Simulation summary

Mg3FeAl9Si5 in P-62m, Cu substituting for Al (3-fold site), 1 in 18 by vdW-DF3-opt1 -> DOS within ~0.4 eV of EF 0.235 states/eV per atom
MnAsSe4, neutral Se-on-As antisite defect in a sheet, 36-atom supercell by r2SCAN -> DOS within ~0.4 eV of EF 0.260 states/eV per atom, spin polarization near the Fermi level 12.96 %, total magnetization of the cell 15.02 μ_B, largest on-site spin moment 3.144 μ_B
ScIrAu2 in No. 123 by SG4 -> DOS within ~0.4 eV of EF 0.198 states/eV per atom
half-Heusler ZrRuSb, Pb replacing Sb, 12.5% Pb doping by r2SCAN -> DOS within ~0.4 eV of EF 1.060 states/eV per atom
La2CuGa4Al3 in No. 21, Ni replacing Al (5-fold site), 1/9 substitution by r2SCAN -> DOS within ~0.4 eV of EF 0.284 states/eV per atom
Ca5Ag in C2/m, neutral Ag interstitial, 36-atom cell by LDA -> DOS within ~0.4 eV of EF 1.064 states/eV per atom
ScHf4N4 in No. 87 by r²SCAN+SOC -> DOS within ~0.4 eV of EF 0.330 states/eV per atom
tetragonal MoGe2, Mn replacing Ge, 5.56% Mn doping by HSE06 -> DOS within ~0.4 eV of EF 0.213 states/eV per atom, spin polarization near the Fermi level 40.49 %, total magnetization of the cell 3.51 μ_B, largest on-site spin moment 4.244 μ_B
Ag5Al3 in No. 115, Si replacing Al (next to 8 Ag and 4 Al), 1/12 substitution by WC -> DOS within ~0.4 eV of EF 0.291 states/eV per atom
Nb5TiC6 in No. 12 by HSE06 -> DOS within ~0.4 eV of EF 0.284 states/eV per atom
ordered Sn0.25Ge0.75 in No. 8, P replacing Ge (site 4 of 12), 1/36 substitution by MS-B86bl -> DOS within ~0.4 eV of EF 0.115 states/eV per atom
Hf6PtGe2 in No. 157 by mBEEF -> DOS within ~0.4 eV of EF 0.874 states/eV per atom
Ru3CoNi2Al6 in No. 38, neutral Al monovacancy (next to 6 Al, 2 Co, 4 Ni and 2 Ru), 24-atom supercell by HSE06 -> DOS within ~0.4 eV of EF 0.375 states/eV per atom
Fe7CoB4 in No. 38, Cu replacing Fe (site 2 of 5), 1/21 substitution by r2SCAN -> DOS within ~0.4 eV of EF 0.473 states/eV per atom, spin polarization near the Fermi level -46.59 %, total magnetization of the cell 50.16 μ_B, largest on-site spin moment 2.651 μ_B
NbGeAs in No. 129, neutral Nb-on-Ge antisite defect, 24-atom supercell by r2SCAN -> DOS within ~0.4 eV of EF 0.325 states/eV per atom
YIr3 in C2/m by HSE06 -> DOS within ~0.4 eV of EF 0.614 states/eV per atom
Sr3Al2SnO9 in No. 164 by HSE06 (remark: doubtful: the average over energy may be far from the value at the Fermi level itself, and can even change the other way) -> DOS within ~0.4 eV of EF 0.430 states/eV per atom
PtPd2Ag3 in No. 164, Cu replacing Pd (next to 6 Ag and 6 Pd), 25% Cu doping by PBEsol (remark: doubtful) -> DOS within ~0.4 eV of EF 0.498 states/eV per atom
CrPt6Sb in No. 123, neutral Sb monovacancy, 32-atom supercell by TM -> DOS within ~0.4 eV of EF 0.978 states/eV per atom, spin polarization near the Fermi level 40.79 %, largest on-site spin moment 2.856 μ_B
InBP2 in R3m by PBEsol -> DOS within ~0.4 eV of EF 0.146 states/eV per atom
Mn12Cu11AuGa12 in P-62m by PBEsol -> DOS within ~0.4 eV of EF 0.579 states/eV per atom, spin polarization near the Fermi level -31.54 %, largest on-site spin moment 2.990 μ_B
ZrTiCSe in P63mc by PBEsol -> DOS within ~0.4 eV of EF 0.273 states/eV per atom
BaCaCuO3 in P-1, K substituting for Ba, 1 in 6 by rev-vdW-DF2 -> DOS within ~0.4 eV of EF 0.104 states/eV per atom
VMo3Ge5Si3 in Pm, neutral V-on-Mo antisite (site 1 of 3), 24-atom cell by HSE12s -> DOS within ~0.4 eV of EF 0.277 states/eV per atom
ordered BaMg0.5Zn1.5Al2 in No. 115, neutral Ba monovacancy, 30-atom supercell by r2SCAN -> DOS within ~0.4 eV of EF 0.500 states/eV per atom
Ta3W4N7 in No. 187, Sn replacing W (site 1 of 2), 8.33% Sn doping by PBEsol -> DOS within ~0.4 eV of EF 0.309 states/eV per atom
TaMoRu3Pt3 in No. 187, Cu replacing Pt, 1/9 substitution by HSE06 -> DOS within ~0.4 eV of EF 0.437 states/eV per atom
Y2Ir3PdGa4 in C222, Co substituting for Ir (4-fold site), 1 in 9 by PBEsol -> DOS within ~0.4 eV of EF 0.558 states/eV per atom
HfRhPtZn in No. 119, Au replacing Pt, 1/8 substitution by optB88-vdW -> DOS within ~0.4 eV of EF 0.319 states/eV per atom
Ga2AlNAs2 in No. 8 by HSE06 -> DOS within ~0.4 eV of EF 0.013 states/eV per atom
Au2Ag4InSn3 in Amm2 by r2SCAN -> DOS within ~0.4 eV of EF 0.350 states/eV per atom
Hf2AgZn2 in No. 127 by MS-B86bl -> DOS within ~0.4 eV of EF 0.599 states/eV per atom